First-principles data

InAs:Ga (F-43m, [Ga] = 1.1×10²¹ cm⁻³, 6.25% of the In sublattice), periodically repeated neutral impurity, at the pure host's r2SCAN+rVV10 lattice constants, SOC not included by r2SCAN (remark: not checked against measurements) → number of mobile carriers per dopant in the bands of the host 0.00
Ga-doped polar orthorhombic Hf0.5Zr0.5O2 (Pca2₁) with Ga on 6.25% of cation sites and charge-compensating vacancies on 1.56% of O sites, (001) layer under equibiaxial strain of -3%, one Hf15Zr15Ga2O63 special quasi-random cell, domain-wall-free switching with interchange of spacer and polar sublayers by PBEsol (remark: the same calculation in r2SCAN+rVV10 missed its lab check; real films switch at far lower fields) → intrinsic coercive field from max. dE/dP along the path, forward switching 9.1 MV/cm, intrinsic coercive field from max. dE/dP along the path, backward switching 7.3 MV/cm
gaseous POF3, 10 Pa diluted in 100 Pa N2 by unimolecular rate theory on r²SCAN-D4//PBE0-D3(BJ) (remark: the same calculation in ωB97M-V missed its lab check on main-group rates; the fastest channel needs a change of spin, so may be far slower) → log₁₀ k_uni,tot (s⁻¹), upper bound for one-step decomposition at T = 100 °C -60.4, log₁₀ k_uni,tot (s⁻¹), upper bound for one-step decomposition at T = 200 °C -44.3, log₁₀ k_uni,tot (s⁻¹), upper bound for one-step decomposition at T = 300 °C -33.9, log₁₀ k_uni,tot (s⁻¹), upper bound for one-step decomposition at T = 400 °C -26.7
α-quartz silica [P3221, #154], O_i–H_i pair, q = +1, point group C1 by HSE06 at r²SCAN's lattice → d(H···O) from the defect H to the closest acceptor it faces 1.621 Å, length of the defect's O-H bond 0.996 Å
amorphous Al2O3 film surface with an areal OH density of 7.2/nm², reaction O-H* + Hf(NMe2)4 → O-Hf(NMe2)3* + HNMe2 (Hf(NMe2)4 = tetrakis(dimethylamido)hafnium) at a full inhibitor layer of (dimethylamino)trimethylsilane (bound by SiMe3(NMe2) + H* → SiC3H9* + C2H7N; 2.7 per nm²), lateral cell area: 1.11 nm² by rev-vdW-DF2//r²SCAN+rVV10 (remark: not checked against measurements; one patch of a glass that a learned potential made; the slab has a lower form) → apparent barrier (transition state vs. separated reactants) 1.35 eV, activation energy Ea referenced to the adsorbed state 2.04 eV, E(adsorbed products) − E(separated reactants) 0.92 eV, reaction energy from the separated reactants to the separated products 0.92 eV
a C dangling bond (backed by three Si) near the interface of SiO2 on 4H-SiC(11-20), 0.8 Å into the 4H-SiC from interface 2, total charge 0, reaction: C• + H2 → C-H + H by HISS (remark: one path at one site in one model; the same calculation in HSE06 missed its lab check) → energy change from the isolated neutral dangling bond and gaseous H2 to the initial state 0.07 eV, apparent activation energy relative to the separated neutral dangling bond and gas-phase H2 1.06 eV, FS energy referenced to the separated reactants, neutral dangling bond and gas-phase H2 0.25 eV, ΔE of reaction, isolated reactants to isolated products 0.18 eV
CH2* -> CH* + H* on PtSi(011) with Si termination, in the b < a < c setting by harmonic transition-state theory on RPBE//rev-vdW-DF2 → lg(k_fwd/s⁻¹) at 200 °C -4.8, lg(k_fwd/s⁻¹) at 300 °C -1.6, lg(k_fwd/s⁻¹) at 400 °C 0.6
reaction Rh(MeCp)* + O* → Rh* + cyclo[C(CH3)(O)CHCHCHCH]* on Rh(211) by r²SCAN+rVV10//rev-vdW-DF2 (remark: the same calculation in rev-vdW-DF2 missed its lab check; the saddle is only one stage's, and another may be higher; a much lower path may exist; DFT didn't follow the whole path; the slab's lower magnetic state isn't used) → activation energy relative to the separately adsorbed reactants 2.24 eV